Calculated properties

Calculations on potassium sodium scandium selenide (KNa2Sc3Se6) (space group Cm) with vdW-DF3-opt2 (remark: doubtful: it includes the strain energy of another functional's geometry) yield an energy of mixing from KScSe2 and NaScSe2 in the R3m structure of 10.70 meV/atom.